Calculated properties

## LaH2Cl, neutral V_H center (6-fold site) in a sheet, 72-atom cell
r2SCAN+D3(BJ) results
net spin magnetization integrated over the cell: 1 μB
largest atomic spin magnetic moment: 0.064 μB

## GeBi4Te7 (space group P-3m1), Nb_Bi center (site 2 of 2), 1 in 12
TASK results
net spin magnetization integrated over the cell: 2 μB
largest atomic spin magnetic moment: 1.696 μB

## RhCo4Ga5 (space group P4/mmm), neutral V_Co center (next to 6 Co and 8 Ga), 40-atom cell
PBEsol results
remark: doubtful
net spin magnetization integrated over the cell: 2.571 μB

## Cd4Hg3S6Se (space group P1), Sb_S center (site 6 of 6), 1 in 12
r2SCANh results
remark: doubtful
net spin magnetization integrated over the cell: 0.500 μB
largest atomic spin magnetic moment: 0.169 μB

## B1 InN, vanadium atom occupying an In lattice site, 1 in 16
HSE06 results
net spin magnetization integrated over the cell: 2 μB
largest atomic spin magnetic moment: 1.935 μB

## Ba2CuSi2O7 (space group C2/c), neutral V_Ba center, 24-atom cell
PBEsol+U results
net spin magnetization integrated over the cell: 0.000 μB
largest atomic spin magnetic moment: 0.010 μB

## BaTiAs2O8 (space group P-3), Cl_O center (4-fold site), 1 in 24
r2SCAN+rVV10 results
net spin magnetization integrated over the cell: 1 μB
largest atomic spin magnetic moment: 0.257 μB

## CuGaW2O8 (space group C2/c), N_O center (next to 1 Cu and 2 W), 1 in 32
PBEsol results
net spin magnetization integrated over the cell: 1 μB
largest atomic spin magnetic moment: 0.239 μB

## InGa6As6Sb (space group Cm), neutral V_Ga center (site 3 of 6), 42-atom cell
HSEsol results
remark: doubtful
net spin magnetization integrated over the cell: 1 μB
largest atomic spin magnetic moment: 0.192 μB

## Ba2CrNbO6 (space group Fm-3m), Co_Cr center, 1 in 4
PBEsol results
remark: not the ground state; doubtful: the moment doesn't fit the electron count, so bands are partly filled on this k-mesh
net spin magnetization integrated over the cell: 11.8 μB
largest atomic spin magnetic moment: 2.755 μB

## MgAg2TiS4 (space group I-4), P_S center, 1 in 16
r2SCAN results
net spin magnetization integrated over the cell: 1 μB
largest atomic spin magnetic moment: 0.295 μB

## Mg2InSbN4 (space group Pmn2_1), Ag_Mg center, 1 in 16
r2SCAN results
net spin magnetization integrated over the cell: 1 μB
largest atomic spin magnetic moment: 0.258 μB